DFT results

Task: estimate the rev-vdW-DF2 result for the Co(CO) adsorbate on the Al/Co-terminated CoAl(110) facet.
Answer: net Bader charge on the adsorbate -0.62 e, work function change on adsorption (one adsorbate per 0.91 nm²) -0.01 eV and highest harmonic wavenumber of the adsorbate 1767 cm-1

Task: estimate the HSE06 hybrid DFT result for F$_{i}$ in indium gallium zinc oxide [R3m] (ordered structure, -1 charge state) (remark: its small supercell probably lowers the symmetry).
Answer: distance from F to Ga (the 3 nearest Ga) 1.97 Å, stretching force constant between F and Ga (the 3 nearest Ga) 4.9 eV/Å², distance from F to O (the 3 nearest O) 2.23 Å, stretching force constant between F and O (the 3 nearest O) 8.7 eV/Å², distance from F to O (the 4th to 6th nearest O) 2.42 Å and stretching force constant between F and O (the 4th to 6th nearest O) 4.4 eV/Å²

Task: estimate the ωB97M-V//ωB97X-D3(BJ) result for the gas-phase dissociative ionization e⁻ + RuF3(NH2) → RuF3⁺ + NH2 + 2 e⁻ (remark: not checked against measurements; a ground state's spin is unsure).
Answer: thermochemical threshold energy at 0 K 12.99 eV

Task: estimate the r2SCAN meta-GGA result for polar orthorhombic HfO$_{2}$ with Ti substituting for 12.5% of the cations (no applied stress, one SQS realization with cell contents Hf$_{28}$Ti$_{4}$O$_{64}$).
Answer: mean static permittivity (at fixed strain) 27.0, static permittivity along the long axis a (at fixed strain) 22.4, static permittivity along b (at fixed strain) 29.6 and static permittivity along the polar axis c (at fixed strain) 29.0

Task: estimate the PBE0-D3(BJ) on r2SCAN+rVV10 geometries result for one Ar atom in amorphous SiO2 (at one cell's bottleneck, in a ring of 7 Si and 7 O atoms, centred 2.08 Å from the nearest atom of the undisturbed glass, closest contact Ar to O 2.70 Å) (remark: not checked against measurements; a learned potential made the glass).
Answer: barrier to permeation (highest point of the easiest path through the glass, relative to the free gas) 1.08 eV and barrier to diffusion (highest point of the easiest path through the glass, relative to the lowest site) 1.29 eV

Q: What does rev-vdW-DF2 give for Ta((CH3)3CN)(N(CH3)2)3 adsorbed on N-terminated ε-TaN(10-11) (remark: this method missed its lab check; some starts fell apart, so it may be short-lived)?
A: The adsorption energy (negative if bound) is -4.03 eV and the formation energy (against Ta(s), CH4(g), NH3(g) and H2(g)) is 3.73 eV.

Task: estimate the r2SCAN+rVV10 result for the band of the skeletal bend at Ge bonded to three Ge and N (mixed with the torsion of CH3 bonded to N; motion of the slab's own bonds; one mode per cell) at the reacting site after the step Ge-H* + SiMe3(NMe2) → Ge-NMe2* + SiHMe3 on hydrogen-terminated germanium (100)-(2×1) with one hydrogen atom at each end of every dimer (A$_{cell}$ = 1.3 nm²) (remark: not checked against measurements; this method's intensities are noisy on Si and Ge, and weak ones by twofold or more; the product may have lower forms).
Answer: infrared intensity (per cell, field normal to the surface) 0.0 km/mol

Task: estimate the CCSD(T)//ωB97X-D3(BJ) result for the gas-phase dissociative ionization e⁻ + WCl(OH) → W(OH) + Cl⁺ + 2 e⁻ (remark: not checked against measurements; a ground state's spin is unsure).
Answer: thermochemical threshold energy at 0 K 17.67 eV

Task: estimate the r2SCAN meta-GGA result for a Ga atom (with a share of the trapped electrons; neighbours O at 1.88, 1.91 and 1.95 Å; nearest metal Ga at 2.44 Å; 3.81 Å from the defect) at interstitial H (charge -1; as a hydroxyl; nearest metals Ga at 2.4 Å, Ga at 2.5 Å, Ga at 2.5 Å, Ga at 2.6 Å and Ga at 2.7 Å) in Ga$_{2}$O$_{3}$ in the amorphous phase (remark: such values missed their lab check; a learned potential made the glass; metals trap two of the electrons, and in HSE06 such forms are almost never as stable as charge +1; includes a lasting rearrangement of the glass; the sign means little, as η is near 1).
Answer: quadrupole coupling C_Q of ⁷¹Ga 19.4 MHz and field-gradient asymmetry η 0.95

Q: What does rev-vdW-DF2//r2SCAN+rVV10 give for the reaction Hf(OiPr)4 → C12H27HfO4* + H* (by C-H scission; Hf(OiPr)4 = tetraisopropoxohafnium) on bare C54-TiSi2(001) (1.57 nm² cell) (remark: r2SCAN+rVV10 missed its lab check on barriers; includes a rearrangement of the surface; the slab has a lower form)?
A: The activation barrier (from the adsorbed state) is 1.06 eV.

Q: What does scalar-relativistic r2SCAN give for the isolated neutral Ga–Pt diatomic system (lowest-lying electronic state obtained)?
A: The energy of the next electron configuration found above the lowest (0.35 Å apart) is 0.86 eV, the energy of the next electron configuration found above the lowest (0.45 Å apart) is 0.47 eV, the energy of the next electron configuration found above the lowest (1.1 Å apart) is 0.09 eV and the energy of the next electron configuration found above the lowest (2 Å apart) is 0.90 eV.

Q: What does rev-vdW-DF2 give for CH adsorbed on Rh(111) already carrying 2.0 CN adsorbates per square nanometre (lateral cell area: 1.01 nm²) (remark: this method missed its lab check on clean surfaces)?
A: The formation energy (against CH4(g) and H2(g)) is 0.63 eV and the change in adsorption energy from the clean surface (positive if weaker) is 0.03 eV.

Task: estimate the transition-state theory on r2SCAN+rVV10 result for the reaction HfCp(NMe2)3 → C11H22HfN3* + H* (by C-H scission; HfCp(NMe2)3 = (cyclopentadienyl)tris(dimethylamido)hafnium) at a full inhibitor layer of 1-hexyne (bound by BuCCH → C6H9* + ½ H2; 5.4 per nm²), less one molecule per cell, on bare W(110) (1.48 nm² cell, gas at 10 Pa) (remark: not checked against measurements; an unconfirmed saddle; with estimated vibrations).
Answer: Arrhenius activation energy of the reaction from the adsorbed state (250 °C) 2.25 eV, log10 of the prefactor of the reaction from the adsorbed state in s⁻¹ (250 °C) 8.2, log10 of the rate constant of the reaction from the adsorbed state in s⁻¹ (250 °C) -13.5 and log10 of the reaction probability per collision (250 °C) -27.3

Task: estimate the DFT (PBEsol) result for randomly located hydrogen interstitial defects (H_i) in molybdenum [Im$\bar{3}$m] (concentration of 12.0 per 100 host sites).
Answer: density 10.2 g/cm³ and volume change from the perfect crystal with as many sites (uncertain by 0.5 points or more) 2.4 %

Task: estimate the HSE06 hybrid DFT result for the (Bi$_{Si}$–V$_{Si}$) defect complex in diamond cubic silicon [Fd$\bar{3}$m] (in the energetically most favorable arrangement on its migration route) (remark: the same calculation in r2SCAN missed its lab check).
Answer: relaxation volume (charge -1, Fermi level at the valence band top) -2.0 Å³ and relaxation volume (charge -1, Fermi level at the conduction band bottom) 0.9 Å³

Task: estimate the r2SCAN-D4//PBE0-D3(BJ) result for the gas-phase reaction SbH2(NCO) → SbH + HNCO (remark: not checked against measurements).
Answer: reaction enthalpy at 298 K 103.1 kJ/mol

Task: estimate the harmonic transition-state theory on optB88-vdW//rev-vdW-DF2 result for CO* → C* + O* on O-precovered Ir(211) (3.7 O/nm²) (lateral cell area: 1.09 nm²) (remark: the same calculation in rev-vdW-DF2 missed its lab check on clean surfaces' barriers).
Answer: log10 of the forward rate constant in s⁻¹ (200 °C) -16.9, log10 of the forward rate constant in s⁻¹ (300 °C) -11.9, log10 of the forward rate constant in s⁻¹ (400 °C) -8.4, log10 of the backward rate constant in s⁻¹ (300 °C, per site at unit coverages) 7.1 and log10 of the reaction probability per collision from the gas (300 °C, if the layer doesn't block it) -10.7

Q: What does r2SCAN+rVV10 give for a free-standing HfO$_{2}$ slab (parent phase: monoclinic P21/c, orientation: (001), cation layers: 6) (ε$_{xx}$ = ε$_{yy}$ = -1.5%, clean slab) (remark: not checked against measurements)?
A: The effective coordination number in cation layer 1 (counted from the surface, mean of both faces) is 4.9, the effective coordination number in cation layer 2 (counted from the surface, mean of both faces) is 6.3 and the effective coordination number in cation layer 3 (counted from the surface, mean of both faces) is 6.5.

Task: estimate the PBE0-D3(BJ) result for gaseous [BH2(OEt)]2.
Answer: dipole moment 0.03 D, HOMO energy -7.42 eV, calculated HOMO-LUMO gap 7.32 eV, zero-point energy 499.0 kJ/mol, standard entropy at 298 K 401 J/(mol K) and harmonic wavenumber of the strongest infrared band 2571 cm-1

Q: What does r2SCAN+rVV10 give for an isolated Mo atom on Cu(100) precovered with 1/4 monolayer of N (remark: the added element's arrangement is assumed)?
A: The distance to the nearest N atom (at the easiest hop's saddle) is 1.72 Å, the height above the clean surface's outermost atom (at the easiest hop's saddle) is 1.38 Å, the Bader charge (at the easiest hop's saddle) is 0.94 e and the magnitude of its Hirshfeld spin moment (at the easiest hop's saddle) is 1.99 μB.

Q: What does r2SCAN meta-GGA give for substitutional Cl on Si sites at the (110) twin boundary of MnP-type NiSi (substitutional at a Si site 1.9 Å from the GB plane, one solute per 0.68 nm²) (remark: not checked against measurements)?
A: The segregation energy from a substitutional site in bulk NiSi (negative if bound) is -0.22 eV.

Task: estimate the r2SCAN-D4//ωB97X-D3(BJ) result for the gas-phase dissociative electron attachment e⁻ + SnH3(OiPr) → SnH3 + OiPr⁻ (remark: not checked against measurements).
Answer: thermochemical threshold energy at 0 K 1.43 eV

Task: estimate the ωB97M-V/SMD//B3LYP-D4 result for the aqueous cleavage of the Si-N bond of Si(OSi(OH)3)(OH)2-NHSiH3 (a cluster model of nitride with silica on it) by acid hydrolysis with H3O⁺ (3 further explicit waters, etchant at 1 mol/L, associative path) (remark: this method missed its lab check; ωB97M-V's Si-N barriers are far below those from measured etch rates).
Answer: gas-phase electronic part of the Gibbs energy barrier at 25 °C -119.4 kJ/mol, continuum solvation part of the Gibbs energy barrier at 25 °C 71.6 kJ/mol, zero-point part of the Gibbs energy barrier at 25 °C 22.0 kJ/mol, thermal enthalpy part of the Gibbs energy barrier at 25 °C -10.4 kJ/mol and entropic (-TΔS) part of the Gibbs energy barrier at 25 °C 78.3 kJ/mol

Q: What does HSE06 on r2SCAN geometries give for a Zn atom (neighbours O at 1.92, 1.93 and 1.95 Å; nearest metal In at 2.92 Å; 2.06 Å from the defect) at an O vacancy (charge +1; the missing O was bonded to 1 In and 2 Zn; nearest metals In at 1.7 Å, Zn at 2.1 Å, Zn at 2.7 Å, In at 3.6 Å and In at 3.6 Å) in amorphous ternary oxide containing indium and zinc in a mole ratio of 5 to 1 (remark: not checked against measurements; a learned potential made the glass; the isotropic part lacks core polarization; this form is never the stable one in HSE06)?
A: The isotropic ⁶⁷Zn hyperfine coupling is 39.9 MHz, the principal ⁶⁷Zn hyperfine value (smallest in size) is 31.5 MHz, the principal ⁶⁷Zn hyperfine value (middle in size) is 34.7 MHz and the principal ⁶⁷Zn hyperfine value (largest in size) is 53.3 MHz.